Simulation summary

crystal	space group	method	remark	enthalpy of formation [eV atom⁻¹]
BaIrAsO6	P312	r2SCAN+rVV10	-	-1.70
intermetallic ScZr2Mg	I-4m2	r²SCAN	-	0.06
Sn5SiP6	Cm	LDA	doubtful: it includes the strain energy of another functional's geometry	0.05
Zn6S3Se2Te	P3m1	GGA-PBEsol	-	-0.66
intermetallic MoRh2Al	I4/mmm	optPBE-vdW	doubtful: it includes the strain energy of another functional's geometry	-0.41
ScAgSiSn	Pmmm	r²SCAN	-	-0.24
ordered HfS0.5Se1.5	P-3m1	SOGGA11	doubtful: it includes the strain energy of another functional's geometry	-1.46
Ca5As5P3	Cm	LAK	doubtful: it includes the strain energy of another functional's geometry	-0.95
intermetallic LiPdAu6	I4/mmm	PET-OMat-S (machine-learned potential)	-	-0.21
intermetallic YAu2Al	Fm-3m	HSE	-	-0.74
intermetallic CaMgGa2	Fm-3m	HSE	doubtful: it includes the strain energy of another functional's geometry	-0.31
Rh2SnPb3	Pn-3m	HSE	-	-0.24